DFT results

Compound  Symmetry  System  Theory  Remark  Lattice thermal conductivity reduction at 300 K [%]  Defect-induced thermal resistivity at 300 K [m K/kW]
4H-silicon carbide  No. 186  lithium-on-carbon substitution, 4H phase, Li displaced from the quasi-cubic C site into an interstitial-vacancy-like geometry, +3 charge state, 1×10²⁰ defects per cm³, without phonon-electron scattering, isotropic average  HSE06 (partly with r²SCAN force constants) + T-matrix and Boltzmann transport  the same calculation in r2SCAN missed its lab check on dopants that give free carriers; the defect's scattering is probably a little low; from a small supercell, whose images affect the defect strongly  63  3.6